First-principles data

Si: the Si(001) surface with 2 Ge, 1 Sb and 1 Si added, structure c9624f
functional: r²SCAN
energy from the start: -0.25 eV